formula & system & method & remark & thermodynamic transition level ε(0/-2) relative to the valence band maximum of amorphous In$_{3}$GaZn$_{2}$O$_{8}$ [eV] \\
\hline
O_i point defect near the interface of a-Al$_{2}$O$_{3}$ on a-In$_{3}$GaZn$_{2}$O$_{8}$ & located 2.6 Å inside the amorphous In$_{3}$GaZn$_{2}$O$_{8}$ layer from interface 2, coordinated by 1 O + 1 Zn at charge +1 and by 1 Ga + 1 In + 1 Zn at charge -2 & DFT-r2SCAN & one site in one model; the glass itself may hold the carrier; its depth differs with its charge; the same calculation in HSE06 missed its lab check & 0.49 \\